[r2SCAN] mercury telluride HgTe in P6_3/mmc: mean Fermi speed = 3.510 10⁵ m/s